Simulation summary

Formula; Symmetry; System; Functional; Remark; Result
carbon (C); Fd-3m; beryllium–vacancy pair (VC–BeC), net spin 1 μB at charge +1 and 0 μB at charge 0; DD-r2SCAN; such values missed their lab check; "vertical emission energy if radiative (electron capture at charge +1) 5.28 eV; vertical photoionization energy (hole release from charge +1) 0.30 eV"
m-zirconia; -; fluorine substitutional on oxygen (FO), on the O site with 3 Zr neighbours at a mean 2.09 Å, net spin 0 μB at charge +1 and 1 μB at charge 0; DD-r2SCAN; "the host also self-traps holes; such values missed their lab check"; vertical emission energy if radiative (hole capture at charge 0) 4.60 eV
quartz (silica); P3221; carbon–arsenic complex (CO–AsSi), net spin 1 μB at charge +2 and 0 μB at charge +1; HSE06; "it has rearranged away from the named sites; the same atoms are lower as another defect; such energies were too low in their lab check"; "vertical emission energy if radiative (electron capture at charge +2) 5.32 eV; vertical photoionization energy (hole release from charge +2) 2.51 eV"
α-Al2O3; R-3c; Au on Al's site, net spin 1 μB at charge -1 and 0 μB at charge -2; HISS; such values missed their lab check; "vertical emission energy if radiative (electron capture at charge -1) 2.75 eV; vertical photoionization energy (electron release from charge -2) 6.26 eV; vertical emission energy if radiative (hole capture at charge -2) 3.18 eV; vertical photoionization energy (hole release from charge -1) 6.69 eV"